CuGeAsTe in R3m
functional: vdW-DF3-opt2
atomic volume: 25 Å^3/atom

In3PAsSb in C222_1
functional: PET-OMAD-S (machine-learned potential)
atomic volume: 29 Å^3/atom

Ti4Si2CN in P-3m1
functional: DFT (PBEsol)
atomic volume: 12 Å^3/atom

RbOsF6 in R-3
functional: MS0
atomic volume: 16 Å^3/atom

GaSb6P2As5 in R3m
functional: r2SCAN meta-GGA
atomic volume: 28 Å^3/atom

wurtsalt ZnZrN2
functional: r2SCAN meta-GGA
atomic volume: 12 Å^3/atom

ordered Ta0.5Nb0.5Ru3 in P4/mmm
functional: HISS+SOC
atomic volume: 14 Å^3/atom

Mg4Bi in P-3m1
functional: DFT (PBEsol)
atomic volume: 25 Å^3/atom